First-principles data

- Bi6 on S-deficient monolayer MoS2 (freestanding, one S vacancy per 16 top S sites), lowest form found, unreacted with the surface: HSE06+D3(BJ)//r2SCAN+rVV10 (remark: the same calculation in r2SCAN+rVV10 missed its lab check; each separated part has a vacancy of its own) binding energy per atom relative to isolated adatoms (positive = bound) -0.96 eV, ΔE of fission into supported clusters of size 4 and 2 0.54 eV
- IrSi in Pnma, S migration by the interstitial mechanism, on the way S takes a site of Si and pushes that atom out, in the fastest direction, along [001], under 1 bar of S2, as if the solution stayed dilute and no compound formed: RPBE + harmonic transition-state theory on rescaled r2SCAN geometries and vibrations (remark: not checked against measurements; one saddle of the network is mostly a move of host atoms, with an assumed prefactor) log10 permeability in atoms/(m·s) at 100 °C -37.9, log10 permeability in atoms/(m·s) at 400 °C -13.2, log10 permeability in atoms/(m·s) at 800 °C -1.8
- 2H-MoSe2 in P63/mmc, Rh on Mo's site, with the pure elements as reservoirs: DFT-HSE06 (remark: a hybrid suits this metal reservoir poorly; not checked against measurements) midgap formation energy 2.73 eV, stable charge state q at midgap E_F 0.00 e, formation energy in the +1 charge state with the Fermi level at the valence band maximum 2.32 eV, formation energy in the 0 charge state with the Fermi level at the valence band maximum 2.73 eV, formation energy in the -1 charge state with the Fermi level at the valence band maximum 3.69 eV
- an extra Mg atom in amorphous Cu50Zr50, relaxed from the largest voids, mean over sites: PBEsol on r2SCAN geometries (remark: the same calculation in r2SCAN missed its lab check; a learned potential made the glass; single hops understate the barrier to diffusion) lowest single-hop migration barrier 0.67 eV
- Hf0.75Zr0.25O2 in the tetragonal P42/nmc structure with Ca replacing 6.25% of the cations, charge-balanced by vacancies on 3.12% of the O sites, stress-free, one quasi-random Hf23Zr7Ca2O62 cell: DFT (LDA) (remark: the same calculation in r2SCAN+rVV10 missed its lab check; the tetragonal cell is distorted, and is tetragonal only on average; linear only in small fields) mean static dielectric constant at fixed strain 34.5, minimum principal value of the static relative permittivity tensor at fixed strain 25.1, intermediate principal static κ at fixed strain 33.9, highest principal component of the static clamped-strain permittivity 44.4
- gas-phase oxidative addition NbHCp2 + SiH2Cl2 → NbH(SiH2Cl)Cp2Cl: ωB97X-D3(BJ) (remark: an atom bridges the metal and another atom in the product) partial charge on the product's niobium atom (Hirshfeld scheme) 0.45 e
- Ge4SSe3 in P-1, #2, I(Se), an ordered alloy, on the 2i site with 3 Ge neighbours at a mean 2.57 Å: DD-RSH-CAM (remark: a charge may not be stable; a further charge may be stable; this method missed its lab check) highest thermodynamically stable charge state 1 e, minimum stable charge q_min -1 e
- amorphous InGaZnO4 (cooled at 3 K/ps), O atom (bonded to 1 In, 1 Ga and 1 Zn; 2.64 Å from the defect) at interstitial H (charge -1; as a hydroxyl; nearest metals Ga at 2.4 Å, Ga at 2.4 Å, Zn at 2.6 Å, Ga at 3.2 Å and Ga at 3.3 Å): HSE06 on r2SCAN geometries (remark: such values missed their lab check; a learned potential made the glass; it may ionize in a larger cell; metals trap two of the electrons, and in HSE06 such forms are almost never as stable as charge +1) nuclear quadrupole coupling constant C_Q of ¹⁷O 5.49 MHz
- NV in P-6m2, #187, Cd(i): optB86b-vdW on r2SCAN geometries (remark: not checked against measurements; a structure wasn't relaxed in its final electronic state; it pushes an atom of V off its site) solution energy of Cd relative to bulk Cd 15.56 eV
- near-interfacial V_O defect containing 2 added F atoms, a-HfO2 on a-SiO2, 5.5 Å into the amorphous HfO2 from interface 1: DFT-HSE06 (remark: one site in one model) net spin magnetic moment in charge state 0 0.00 μ_B
- one-electron reduction of [VOF(OH)(H2O)3] in water, yielding [VF(OH)3(H2O)]⁻ plus free H2O: r2SCAN-D4/SMD//B3LYP-D4 with no outer waters and a literature proton hydration energy (remark: the same calculation in ωB97M-V/SMD missed its lab check; the method's mean absolute error on like measurements is 0.26 V) standard reduction potential vs. SHE -0.49 V
- amorphous SiO2 bearing 4.1 fluorine atoms per square nanometer, surface Si atom (bonded to F and 3 O, and to N of the adsorbate; 1.4 Å below the adsorbate-free surface's top heavy atom) beside intact adsorbed NH3, coverage 0.69 per nm²: PBEsol ΔSCF on r2SCAN+rVV10 geometries (remark: its lab check passed, but had no case like this; one small patch, and a learned potential made the glass; the surface is metastable, as it has a lower form) Si 2p3/2 binding energy (referenced to the vacuum level of the adsorbate-free surface, calibrated to one measured line) 109.38 eV, Si 2p3/2 relative binding energy (substrate line set to zero) 0.13 eV
- a-Si2N2O terminated by NH2 (1.7 nm⁻²), OH (3.4 nm⁻²) and NH (3.4 nm⁻²), C atom (bonded to 3 H and C) of intact adsorbed MeCHO, coverage 0.85 per nm²: r2SCAN+rVV10 (remark: one small patch, and a learned potential made the glass; the surface is metastable, as it has a lower form; at best metastable, as a reacted form is lower) bond length d(C-H) 1.09 Å, r(C-C) 1.51 Å, height relative to the topmost heavy atom of the surface before adsorption 0.9 Å
- (0001) surface of GaN with an F : top-Ga ratio of 3 : 4, ligand transfer F* + TiCl4 → Cl* + TiFCl3, which hands Cl to a top Ga atom (originally bonded to 3 N and 3 F), 1.40 nm² cell: RPBE//r2SCAN+rVV10 (remark: r2SCAN+rVV10 missed its lab check on barriers; a higher saddle may lie on the way; a lower path may exist; a more strongly bound state lies off this path; other bonds change too; the polar slab has an unscreened field; the saddle may be that of another motion) overall barrier height with desorption, max(E_j − E_i) for state j after state i 0.24 eV
- AlCTa2 in P63/mmc, #194, iron diffusion via vacancies, on Al's site, paired with a vacancy of Al: optB86b-vdW on r2SCAN geometries (remark: the same calculation in r2SCAN missed its lab check) E_a for diffusion at constant c_v 0.90 eV
- Si in Fd-3m, #227, Cu substituting for Si at the 30° Shockley partial, Burgers vector 1/6⟨112⟩, line along ⟨110⟩, glide plane (111), core structure: glide set, with its core atoms paired along the line, one defect per 15.4 Å of line: HSE06 on r2SCAN geometries (remark: not checked against measurements) most stable charge state at the dislocation core with the Fermi level at mid-gap -1 e, ground-state charge of the defect in bulk material away from the dislocation, E_F at the middle of the band gap -1 e, (0/-1) transition level above the bulk valence band maximum for the defect at the dislocation core 0.38 eV, +1/0 charge-state transition energy in the bulk crystal, away from the dislocation, referenced to the bulk valence band edge 0.17 eV, 0/-1 charge-state transition energy in the bulk crystal, away from the dislocation, referenced to the bulk valence band edge 0.45 eV, -1/-2 charge-state transition energy in the bulk crystal, away from the dislocation, referenced to the bulk valence band edge 0.97 eV